DFT results

Task: estimate the hybrid DFT (HSE06) result for La6BiSbO6 (Cm, monoclinic).
Answer: average Bi-site bond length (4 nearest neighbors) 3.413 Å